(100)-oriented La2Ni2Sn surface in P4/mbm, film 11.2 angstroms in thickness / PBEsol / workfunction: 2.5 eV
LiCd2AlSe4 in I-4 / DD-r2SCANH / computed largest eigenvalue gap in the neighborhood of the Fermi level: 3.225 eV / computed HOMO-LUMO energy gap ΔE_HL: 3.225 eV